{"compound": "Ni5Pt3Pd6Al2", "space_group": "C2", "method": "HSE06", "remark": "doubtful: it includes the strain energy of another functional's geometry", "energy relative to the composition-weighted average of Pt4Pd3Al and Ni4Pd3Al in their I4/mmm forms [meV/atom]": -94.75}